Simulation summary

supported Ni_6 cluster on bare θ-TaN(0001), Ta-terminated, most stable configuration found, no reaction with the surface by r2SCAN+rVV10 (remark: this method missed its lab check; the program warned about an electronic state; the slab's magnetism may be an artefact) -> island binding energy per atom with respect to well-separated adatoms (> 0 if bound) 0.15 eV, reaction energy for cluster(N) → cluster(N−1) + isolated adatom, all adsorbed 0.44 eV, energy per atom above the bulk-metal reference -0.27 eV, binding energy per atom relative to free atoms (positive = bound) 5.12 eV, reaction energy for dissociation into adsorbed fragments of 4 and 2 atoms 0.68 eV, reaction energy for dissociation into adsorbed fragments of 3 and 3 atoms 0.63 eV
the transition state of the gas-phase abstraction Ru(cymene)(tmm) + OH → Ru(cyclo[C(C(CH3)2)CHCHC(CH3)CHCH])(tmm) + H2O, doublet path; cymene: p-cymene, tmm: trimethylenemethane by ωB97X-D3(BJ) -> unsigned imaginary frequency νi 1594 1/cm, internuclear distance R(Ru–O) of the additional bond between the two reactant fragments 2.15 Å, Mayer bond order of the additional Ru–O bond between the two reactants 0.45, sum of Hirshfeld charges on the atoms of the first reactant 0.17 e, Nα − Nβ on the first reactant fragment 0.92
the reaction Al(acac)(CH3)2* → Al(acac)(CH3)* + CH3* on Al/Rh-terminated RhAl(110), acac: acetylacetonate by harmonic transition-state theory on rev-vdW-DF2 (remark: this method missed its lab check on barriers; the saddle has no imaginary mode on a rigid slab; an earlier saddle may be higher) -> log10 of the forward rate constant in s⁻¹ at 200 °C 11.1, log10 of the forward rate constant in s⁻¹ at 300 °C 11.4, log10 of the forward rate constant in s⁻¹ at 400 °C 11.5, common logarithm of the rate constant of the back reaction in s⁻¹ per site, at 300 °C and unit coverages 7.2, log10 of the reactive sticking probability at 300 °C 0.0
t-ZrO2:Y (P42/nmc) with 6.25% Y on the cation sublattice and 1.56% charge-compensating V_O on the O sublattice, epitaxial constraint: polar phase (111), biaxial strain +1%, orientation of lowest energy for this phase, 1 SQS, Zr30Y2O63 by r²SCAN (remark: the same calculation in r2SCAN+rVV10 missed its lab check; the tetragonal cell has distorted in this method) -> relative energy (polar Pca2_1 film = 0) 2.9 meV per formula unit
amorphous In-Ga-Zn oxide (In:Ga:Zn = 10:1:1), O atom (neighbours In at 2.16 Å (which has 5 O), In at 2.17 Å (4 O), In at 2.20 Å (5 O), In at 2.28 Å (6 O); 2.92 Å from the defect) at an O vacancy (charge +1; the missing O was bonded to 3 In; nearest metals In at 2.0 Å, In at 2.2 Å, In at 2.3 Å, In at 3.1 Å and In at 3.6 Å) by r²SCAN (remark: a learned potential made the glass; it may ionize in a larger cell; this form is never the stable one in HSE06) -> site-projected s spin magnetisation (PAW sphere) 0.007 electrons, p-orbital spin population in the atom's PAW sphere 0.044 electrons
SiI3N(C(CH3)(NCH(CH3)2))(CH(CH3)2) adsorbed on Ni-terminated δ-Ni2Si(100) (axes b < a < c) by rev-vdW-DF2 (remark: a lower, chelated state may have been missed) -> ΔZPVE on adsorption -0.03 eV, q_Bader(ads) 0.02 e, adsorption-induced work function shift Δφ for a surface area of 1.57 nm² per adsorbate -1.01 eV, top harmonic vibrational frequency of the adsorbed species 3070 1/cm
P21/c Hf0.5Zr0.5O2 with 6.25% of the cations replaced by Gd, charge-balanced by O vacancies at 1.56% site concentration, epitaxial constraint: polar phase (001), biaxial strain -1%, orientation of lowest energy for this phase, 1 SQS, Hf15Zr15Gd2O63 by r2SCAN+rVV10 -> effective coordination number of gadolinium 6.8, average length of bonds to Gd 2.281 Å, effective coordination number of hafnium 6.5, average length of bonds to Hf 2.113 Å, effective coordination number of zirconium 6.6, average length of bonds to Zr 2.127 Å
amorphous In-Ga-Zn oxide (In:Ga:Zn = 3:1:2), In atom (bonded to 5 O at 2.08 to 2.23 Å) (the higher in coupling of 2 such), defect-free, quenched sample 1 by HSE06 on r2SCAN geometries (remark: such values missed their lab check, which had only other elements; a learned potential made the glass) -> C_Q(¹¹⁵In) 267 MHz
gaseous WI6, name: tungsten hexaiodide by r2SCAN-D4//ωB97X-D3(BJ) (remark: not checked against measurements; probably a little low, as the bonds to iodine come out too short) -> vertical photodetachment energy of the anion 3.78 eV
the reaction RuO(dmpd)* → RuO* + dmpd* on Ru(10-15), dmpd: 2,4-dimethylpentadienyl by harmonic transition-state theory on rev-vdW-DF2 (remark: this method missed its lab check on barriers) -> log10 of the forward rate constant in s⁻¹ at 200 °C 10.3, log10 of the forward rate constant in s⁻¹ at 300 °C 10.7, log10 of the forward rate constant in s⁻¹ at 400 °C 11.0, common logarithm of the rate constant of the back reaction in s⁻¹ per site, at 300 °C and unit coverages 3.7
non-crystalline InGaZnO4, O atom (bonded to 2 In and 1 Zn; 3.52 Å from the defect) at an O vacancy holding one H (charge -1; as H on metal; the missing O was bonded to 3 In and 1 Zn; nearest metals Zn at 1.5 Å, Zn at 1.7 Å, Zn at 1.8 Å, Zn at 2.4 Å and Zn at 3.2 Å) by r²SCAN (remark: such values missed their lab check; a learned potential made the glass; metals trap two of the electrons, and in HSE06 such forms are almost never as stable as charge +1; includes a lasting rearrangement of the glass) -> oxygen-17 quadrupolar coupling C_Q 4.72 MHz, quadrupolar asymmetry 0.62
the gas-phase ion-pair formation e⁻ + RuCl(CO)4 → RuCl(CO)3⁻ + CO⁺ + e⁻ by r2SCAN-D4//ωB97X-D3(BJ) (remark: not checked against measurements) -> minimum energy thermochemically required for the reaction at 0 K 12.13 eV
Si-terminated fluorite CoSi2(100) under a thin melt-quenched Al2O3 layer, layer areal density 49 atoms/nm², average of 2 samples, 113 Å² in-plane cell by r²SCAN (remark: not checked against measurements; a learned potential made the layer; the bare face reconstructs in this cell) -> share of surface-reflected electrons that conserve k∥ 0.50, fraction of electron reflection that is interband 0.43
hydrogenated amorphous silicon nitride (SiN:H) with 20% H (modelled as Si44N62H26), reaction Si-H + H2S → Si-SH + H2 of one molecule with one Si-H bond, at one 1.47 Å bond picked for a low transition state, with the attacked Si bonded to 1 H and 3 N, and the leaving H to 1 Si by transition-state theory on r2SCAN+rVV10 (remark: not checked against measurements; the glass is a bond-switching model; other bonds change too; no tunnelling or back reaction) -> common logarithm of the preexponential factor A in s⁻¹ (T = 25 °C, zero-point contribution included) 12.7, common logarithm of the rate constant in s⁻¹ at T = 400 °C, given a molecule neighboring the bond -3.3, lg r at 400 °C (reaction frequency r per bond in s⁻¹, gas uptake equilibrated at 1 bar) -4.8, common logarithm of the preexponential factor A in s⁻¹ (T = 400 °C, zero-point contribution included) 12.1, common logarithm of the rate constant in s⁻¹ at T = 900 °C, given a molecule neighboring the bond 3.1, lg r at 900 °C (reaction frequency r per bond in s⁻¹, gas uptake equilibrated at 1 bar) -0.3
bare C54-TiSi2(001), reaction C4H10O3P* → C4H9* + HO3P* at a full inhibitor layer of butylphosphonic acid (bound by BuPO3H2 → PC4H10O3* + H*; 3.8 per nm²), 1.57 nm² cell by transition-state theory on rev-vdW-DF2//r2SCAN+rVV10 (remark: r2SCAN+rVV10 missed its lab check on layers' densities and losses; faster ways of decomposing weren't searched; the product can fall back, so it assumes a further step that takes 1 s; the products may lie far above their lowest places; the slab has a lower form; with estimated vibrations) -> log10 of the site-normalised net rate (s⁻¹) at 150 °C, parallel reactions not considered -24.7, log10 of the site-normalised net rate (s⁻¹) at 250 °C, parallel reactions not considered -20.0, log10 of the site-normalised net rate (s⁻¹) at 350 °C, parallel reactions not considered -16.8, log10 of the site-normalised net rate (s⁻¹) at 450 °C, parallel reactions not considered -14.4
mono-H-terminated Si(111), one H per top-layer Si, etch step (*Si)GeHCl2 → *SiCl + GeHCl(g) (GeHCl leaving), 1.15 nm^2 surface supercell by HSE06-D3(BJ)//r2SCAN+rVV10 (remark: not checked against measurements) -> surface reaction energy before product desorption 0.91 eV
glassy ZrO2, reaction Zr-O + NH3 → Zr-NH2 + H-O of one molecule with one Zr-O bond, in the activated complex formed at one typical 2.02 Å bond, where the attacked Zr has 7 O ligands and the departing O binds 3 Zr at 107° and 145° to that bond by r2SCAN+rVV10 (remark: a learned potential made the glass; other bonds change too; the attacked bond doesn't fully break) -> d(Zr–O) between the attacked and leaving atoms 2.12 Å, Zr–N distance (attacked atom to the molecule's N) 2.45 Å, N–H distance (N from the molecule, H the transferred atom) 1.51 Å, distance between the leaving-group oxygen and the transferring hydrogen 1.03 Å
gaseous ZrCp(OEt)3 by PBE0-D3(BJ) -> min. d(Zr-C) (central atom–ligand) 2.534 Å, longest zirconium-carbon distance from centre to ligand 2.543 Å, d(Zr-O), centre to ligand 1.936 Å, intrinsic atomic orbital (IAO) charge of the central Zr atom 1.52 e, q(Zr) of the central atom from Bader analysis 2.50 e
amorphous In-Ga mixed oxide with a molar In-to-Ga ratio of 1:1, In atom (bonded to 5 O; to 6 O without the defect; 3.97 Å from the defect) at an O vacancy (charge +2; the missing O was bonded to 1 In and 3 Ga; nearest metals In at 2.0 Å, Ga at 2.3 Å, Ga at 2.5 Å, Ga at 2.6 Å and Ga at 2.9 Å) by r²SCAN (remark: such values missed their lab check, which had only other elements; a learned potential made the glass) -> C_Q(¹¹⁵In) 252 MHz, quadrupolar asymmetry 0.83
zincblende GaAs in F-43m, #216, H dopant on an As site, neutral charge state, relaxed off-site H, interstitial-vacancy-like configuration by r2SCAN + T-matrix and Boltzmann transport (remark: this method missed its lab check; rough, as an atom is too loosely held to be harmonic) -> lattice contribution to the thermal conductivity at 300 K with 1 × 10¹⁷ defects per cm³ 42.3 W/mK, κL at 300 K with 1 × 10¹⁸ defects/cm³ 40.0 W/mK, phonon thermal conductivity at 300 K and a defect density of 1 × 10¹⁹ cm⁻³ 29.3 W/mK, lattice thermal conductivity at 300 K for a defect concentration of 1 × 10²⁰ cm⁻³ 12.5 W/mK, phonon thermal conductivity at 300 K and a defect density of 1 × 10²¹ cm⁻³ 3.70 W/mK
gas-phase electron-impact dissociative ionization e + LuOCl → LuCl⁺ + O + 2e by B2GP-PLYP-D3(BJ)//ωB97X-D3(BJ) (remark: not checked against measurements) -> minimum energy thermochemically required for the reaction at 0 K 12.52 eV
amorphous Al2O3 with a surface F coverage of 7.2 nm⁻², etch step *AlF2 + *O + HF(g) + HF(g) → *AlF2-F + *O-H + HF(g) (HF splitting its H-F bond over AlF2 and O, with a second HF as the proton's relay), initial bond lengths of the site's one Al: Al–F 1.65 and 1.72 Å, Al–O 1.79 and 1.82 Å, 1.11 nm² surface cell by r2SCAN+rVV10 (remark: one patch of a glass that a learned potential made; one site of one small amorphous model; the surface is metastable, as it has a lower form) -> highest occupied orbital energy of the initial slab on the absolute vacuum scale -8.38 eV, lowest unoccupied orbital energy of the initial slab on the absolute vacuum scale -3.91 eV, outward dipole moment of the cell at the TS relative to the unreacted surface 0.17 e Å
a-WO3 with 4.1 OH/nm² (W native oxide model), reaction O-H* + Hf(NMe2)4 → O-Hf(NMe2)3* + HNMe2 (Hf(NMe2)4 = tetrakis(dimethylamido)hafnium) at a full inhibitor layer of trimethoxy(propyl)silane (bound by Si(nPr)(OMe)3 + H* → SiC5H13O2* + CH4O; 2.0 per nm²), simulation cell cross-section 1.46 nm² by rev-vdW-DF2//r2SCAN+rVV10 (remark: not checked against measurements; from a constrained structure, not a true saddle; its electronic state is in doubt; one patch of a glass that a learned potential made) -> Ea from the adsorbed state 1.22 eV
the gas-phase dissociative electron attachment e⁻ + Mo(CO)2(NO) → Mo(CO)2 + NO⁻ by CCSD(T)//ωB97X-D3(BJ) (remark: not checked against measurements; some of this molecule's thresholds have a large triples correction; spin-contaminated; a ground state's spin is unsure) -> minimum energy thermochemically required for the reaction at 0 K 2.84 eV